Calculations on a C atom (in C2H5Al; bonded to 3 H and Al) of the adsorbed product of the step O-AlMe2* + H → O-AlMe(CH2)* + H2 (earlier: AlMe3 monomer binds at O-H and loses Me as CH4) on α-cristobalite SiO2(101) with 4.9 single silanols per nm² (coverage 0.61 per nm²) with r²SCAN ΔSCF on r²SCAN+rVV10 geometries (remark: not checked against measurements; the product may have lower forms) yield a core-level C 1s binding-energy shift (relative to C bonded to 3 H and Al in gaseous AlMe3) of -0.29 eV, an initial-state part of the C 1s shift (relative to C bonded to 3 H and Al in gaseous AlMe3) of 0.34 eV and a final-state (screening) part of the C 1s shift (relative to C bonded to 3 H and Al in gaseous AlMe3) of -0.63 eV.